Task: estimate the DFT (r2SCAN) result for Ba(ClO$_3$)$_2$·H$_2$O (C2/c).
Answer: net magnetic moment 0.00 μB/atom

Task: estimate the DFT (r2SCAN) result for LuGeF$_7$ (P2$_1$/c).
Answer: net magnetic moment 0.00 μB/atom

Q: What does DFT (r2SCAN) give for Ga$_2$Ca$_3$Si$_4$ (P-62m)?
A: The net magnetic moment is 0.00 μB/atom.

Task: estimate the r2SCAN+rVV10 result for Cd$_2$AgLuSe$_4$ (P3m1).
Answer: net magnetic moment 0.00 μB/atom